DFT results

With r2SCAN+rVV10, we obtain for adsorbed TiCl₄ on an isolated S-deficient MoS₂ monolayer, one out of every 16 upper-face S atoms being absent (adsorbed without dissociation, 0.72/nm²) a d_min(Ti_ads···S_surf), nonbonded of 3.79 angstrom and a largest Ti-Cl bond length change, adsorbed minus free molecule of 0.007 angstrom.